Calculated properties

PtIn5(110) slab [I4/mcm], 10.5 Å thin film; optPBE-vdW; work function Φ: 4.18 eV
YbOBr [P4/nmm], 2D sheet, 3L; rVV10; work function Φ: 6.93 eV
La6AgIn5, slab model of the (010) surface, ~8 Å thick ({110} of the parent cubic lattice), outermost In replaced by Ga; PBEsol; work function Φ: 3.30 eV
La6RhSn2(10-10) slab [P-62m], 14.7 Å thin film; HSE06; work function Φ: 2.42 eV
Zn2WMoN4(11-20) slab [P-6m2], 7.2 Å thin film; r2SCAN (remark: doubtful); work function Φ: 4.07 eV
Pt2Ag3, slab model of the (110) surface, ~9 Å thick ({210} of the parent cubic lattice), outermost Ag replaced by Au; r2SCAN; work function Φ: 5.01 eV
ZrTi3N4 [I4/mmm], (100) surface, 10.8 Å film; r2SCAN; work function Φ: 2.50 eV
InSn2Sb(110) slab [I-42d], 7.0 Å thin film; HSE06 (remark: doubtful: the k-mesh, or the interpolation on it, may be too coarse); work function Φ: 4.30 eV